crystal  space group  case  method  remark  result
orthorhombic AsMnNi  Pnma, orthorhombic  -  r2SCAN meta-GGA  -  volume 13.9 Å³ per atom
La4N3  R-3m  -  r²SCAN+D4  -  elongation of the equilibrium shape 1; flatness of the equilibrium shape 1.23; share of the equilibrium shape on its main form of face 43 %; mean surface energy of the equilibrium shape 0.79 J/m²; formation energy of a 5 nm particle -1.248 eV per atom
orthorhombic Co7Ni3  Amm2, orthorhombic  interstitial Ni (Ni_i)  r2SCAN meta-GGA  with the framework broken  binding energy of one added Ni atom -3.62 eV
orthorhombic Al2Mg5(121)  Ibam, orthorhombic  -  r2SCAN meta-GGA  -  surface energy 0.76 J/m²
monoclinic Li2S4SnZn  Pc, monoclinic  -  r2SCAN meta-GGA  -  formation energy -1.05 eV per atom
Cu3AsTe4  I-42m  interstitial Cl  r²SCAN+rVV10  with the framework broken  binding energy of one added Cl atom -0.34 eV
Hf6Al2N  Fm-3m  -  DFT (PBEsol)  -  volume 18.2 Å³ per atom
triclinic In8P7S8SbZn8  P1, triclinic  -  HSE06 hybrid DFT  -  computed band gap 1.40 eV